ordered GaSb0.25As0.75 (P-43m) was studied in HSE06, where its calculated band gap equals 0.68 eV. Experimentally, GaSb0.25As0.75 (alloy, F-43m) has a band gap of 1.08 eV (film, 300 K, photoemission).
MoSi2-type Au2Al (under uniaxial strain of -2% in the [001] direction) was studied in PET-OMat-S (machine-learned potential), where its lowest zone-center optical phonon frequency (negative if imaginary) equals 81.28 cm-1.
Within r²SCAN, a freestanding sheet of Ti2W2MoS10 is found to have an ionisation energy of 6.24 eV.
Within rigid-ion Morse (force field), ZnSnO3 (R32) (+2.4% equibiaxial strain in (0001)) is found to have a volume of 11.5 Å3/atom.
Within PBE+D3(BJ), SbInSe2Te (R3m) is found to have a mass density of 6.309 g/cm3, a mean nearest-neighbour distance of 2.854 angstrom, a lattice constant a of 4.121 angstrom, a c of 28.02 angstrom and an average In-site bond length (6 nearest neighbors) of 2.898 angstrom.
LaBiAl2O6 (I-42m) was studied in PBEsol, where its hole effective mass mh* harmonically averaged over directions equals 1.202 mₑ.
cubic ZrOS (+1.5% uniaxial deformation along [111], cell otherwise fixed) was studied in PBE, where its strain energy Es equals 2.164 meV per atom and its longitudinal stress in uniaxial tension (+) or compression (−) equals 2.864 GPa.
Within LDA, ordered Zr0.5Ti0.5Si (Pmm2) is found to have an E_f of -0.58 eV per atom.
GaAlN2 (P3m1) (-1.6% biaxial strain in the (11-20) plane) was studied in CHGNet 0.3.0 (machine-learned potential), where its volume equals 11.0 Å3/atom.
Within PBE, Pt2Si (P6_3/mmc) (at a pressure of 3 GPa) (remark: doubtful) is found to have a c of 6.179 angstrom.
HfMo2N3 (C2/m) (ordered, space group C2/m, 50% unlike pairs) was studied in PET-MAD-S 1.6 (machine-learned potential), where its volume equals 10.8 Å3/atom.
MoNbCN (R3m) (at a pressure of 12 GPa) was studied in MS2, where its calculated band gap equals 0.00 eV.